DFT results

rev-vdW-DF2 predicts that Si/Ti-terminated Ti5Si3(0001) with adsorbed TiF4 (remark: this method missed its lab check on binding energies; the program warned about an electronic state) has a harmonic free energy of adsorption at 10 Pa (200 °C) of -1.13 eV, a harmonic free energy of adsorption at 10 Pa (300 °C) of -0.87 eV and a harmonic free energy of adsorption at 10 Pa (400 °C) of -0.61 eV. rev-vdW-DF2 predicts that Co(acac)3 adsorbed on Co/Si-terminated CoSi(100) (acac: acetylacetonate) (remark: this method missed its lab check on binding energies) has a harmonic free energy of adsorption at 10 Pa (200 °C) of -0.51 eV, a harmonic free energy of adsorption at 10 Pa (300 °C) of -0.15 eV and a harmonic free energy of adsorption at 10 Pa (400 °C) of 0.20 eV.